DFT (PBEsol) gives the (100) surface of NiPtFe (space group C2, #5) (8.5-Å-thick slab) a D(E) averaged from about 0.2 eV below to about 0.2 eV above E_F of 0.989 states/eV per atom, a near-E_F spin polarization of -63.27 % and a maximum atom-resolved spin moment of 3.031 Bohr magnetons. HSE06 hybrid DFT predicts that TiNb2As (space group P1) has a D(E) averaged from about 0.4 eV below to about 0.4 eV above E_F of 0.563 states/eV per atom.